Y3PdO (Cmcm), (130) surface by r²SCAN → surface energy 1.1 J/m²
Zr4GeSb7 (Pm), (100) surface by r²SCAN → surface energy 0.9 J/m²
tetragonal NaInS2 (I-42d), (110) face by r²SCAN+rVV10 → surface energy 0.6 J/m²
Zn2SeS (P-4m2), (112) surface by r²SCAN+rVV10 → surface energy 0.6 J/m²
tetragonal ZrNb2Pd9 (I4/mmm), (116) face by r²SCAN → surface energy 1.9 J/m²
orthorhombic Sc3CoSi2 (Pnma), (201) face by r²SCAN → surface energy 1.4 J/m²
triclinic Sr3LaFe2Ta2O12 (P1), (112) face by r²SCAN → surface energy 1.2 J/m²
tetragonal Ta4NiAl (P4/mcc), (201) face, ISPIN = 1 by r²SCAN → surface energy 2.8 J/m²
hexagonal Mn3Ir (P63/mmc), (20-21) face by r²SCAN → surface energy 1.9 J/m²
tetragonal ordered HgTe0.75S0.25 (P-4m2), (110) face by r²SCAN+rVV10 → surface energy 0.2 J/m²
tetragonal SrSn3Te4 (P4/mmm), (001) face by r²SCAN+rVV10 → surface energy 0.3 J/m²
triclinic CaGd4O7 (P-1), (011) face by r²SCAN → surface energy 1.1 J/m²
AgAl3As2Te2 (P-4m2), (001) surface by r²SCAN → surface energy 0.3 J/m²
rutile-type IrO2, (310) face by r²SCAN → surface energy 2.3 J/m²
trigonal TiVGeC (P-3m1), (01-11) face by r²SCAN → surface energy 2.1 J/m²
Mg2Pd3In (R-3m), (10-14) surface by r²SCAN (remark: perhaps lowered by a distortion) → surface energy 1.0 J/m²